Calculated properties

With DFT (LDA), we obtain for MgPb4SSe4 [#160] a formation energy of -0.44 eV/atom.
With PET-OMAD-S (machine-learned potential), we obtain for ZrVAg [#129] a formation energy of -0.01 eV/atom.
With r²SCAN+SOC, we obtain for BaAu2TiTe4 [#23] a formation energy of -0.77 eV/atom.
Calculations on γ′-TaCo3 with SevenNet-l3i5 (machine-learned potential) yield a formation energy of -0.27 eV/atom.
Calculations on ordered HfSi0.5Ge0.5O4 [#119] with DFT-r2SCAN yield a formation energy of -3.20 eV/atom.
Calculations on AgCu2Pt [#119] with DFT (LDA) yield a formation energy of 0.00 eV/atom.
Calculations on InB4P4Sb [#82] with DFT (LDA) (remark: doubtful: it includes the strain energy of another functional's geometry) yield a formation energy of -0.08 eV/atom.
Calculations on VPd [#10] with DFT-r2SCAN yield a formation energy of -0.19 eV/atom.
With r²SCAN+rVV10, we obtain for CaYCuAl [#216] a formation energy of -0.19 eV/atom.
With PET-OMat-S (machine-learned potential), we obtain for LaYC4 [#65] a formation energy of -0.22 eV/atom.
Calculations on W2IrPt [P4/mmm] with DFT-PBEsol yield a formation energy of -0.26 eV/atom.
Calculations on RhIr4Al5 [#123] with DFT-HSE06 (remark: doubtful: it includes the strain energy of another functional's geometry) yield a formation energy of -1.21 eV/atom.
With DFT-PBEsol, we obtain for Pt3C [#167] a formation energy of 0.36 eV/atom.
Calculations on SrCu2Si [P63/mmc] with PET-MAD-S 1.6 (machine-learned potential) yield a formation energy of -0.33 eV/atom.
Calculations on Sc3PtO [Pm-3m] with DFT-PBEsol yield a formation energy of -1.78 eV/atom.
Calculations on Ti3Si [#63] with PET-OMat-S (machine-learned potential) yield a formation energy of -0.48 eV/atom.